{"compound": "tungstenite (WS2)", "space_group": "P63/mmc, #194", "system": "W-site Re", "method": "HSE06", "maximum stable charge state [e]": 1, "lowest stable net charge [e]": -1}
{"compound": "monoclinic As2Se3", "space_group": "P21/c, #14", "system": "interstitial Ti atom", "method": "r2SCAN+rVV10 with HSE06 band edges", "remark": "a lower state may be missing; a charge may not be stable", "maximum stable charge state [e]": 4}